GaIrRuCr (space group R3m), uniaxial strain ε = -1% along [1-100] / DFT (r2SCAN) / strain energy per atom 1.605 meV/atom / stress along the uniaxial loading direction (positive for tension) -3.863 GPa
ZnGaAlS4 (space group I-4) / HSE06@PBE / computed energy band gap 4.01 eV
PdNiCo10Mn8 (space group I4/mmm) / DFT-PBEsol / average volume per atom 11.2 A^3/atom
Ni2Cu2Al3 (space group I4mm), -2.4% biaxial strain in the (001) plane / TM / D(E) averaged from about 0.2 eV below to about 0.2 eV above E_F 0.323 states/eV per atom
B1 yttrium nitride, uniaxial strain ε = +1% along [001] / DFT (r2SCAN) / computed energy band gap 0.56 eV [experiment: unstrained YN (Fm-3m): band gap 1.5 eV]
NpNaKCl6 (space group Cm) / hybrid DFT (HSE06) (remark: doubtful) / hole effective mass (harmonic mean over directions) 4.356 m_e
Na9NTe3 (space group Pm-3m) / DFT-PBEsol / average volume per atom 25.4 A^3/atom
fcc Ar (space group Fm-3m), at 6 GPa / HSE06+D3 / computed min. direct gap 11.08 eV [experiment: Ar (solid, Fm-3m) at ambient pressure: band gap 14.16 eV]
ZnPb3S2Se2 (space group R3m) / hybrid DFT (HSE06) (remark: doubtful: it includes the strain energy of another functional's geometry) / formation energy -0.52 eV/atom
BaSCl (space group C2/m) / WC / average electron effective mass 0.86 m_e
HgPbCs2Cl6 (space group Fm-3m) / DFT (LDA) (remark: doubtful: it includes the strain energy of another functional's geometry) / formation energy -1.50 eV/atom
Fe3Pt2Pd3 (space group P-4m2), +4.5% biaxial strain in the (001) plane / DFT (r2SCAN) / magnetization M 1.41 Bohr magnetons per atom